hafnium titanate (P2/c, no. 13) / hybrid DFT (HSE06) / computed band gap 4.98 eV; vs experiment: HfTiO4 (orthorhombic, Pbcn): optical gap 3.42 eV (nanostructure, nanocrystalline sputtered film, allowed indirect transition, optical transmission)
Al1 Fe1 N4 Pr2 (P2_1/m, no. 11) / DFT (r2SCAN) (remark: 4f moments left out) / largest atomic moment 3.32 μB / magnetisation 0.00 T / lead of parallel spins over the best other order -76 meV per magnetic atom
Au2 O8 Pd5 (P2_1/c, no. 14), (010) face / DFT (PBEsol) / surface energy 1.11 J/m²
AgAsS2 (Cc) / DFT (r2SCAN) / electronic permittivity by r2SCAN 10.32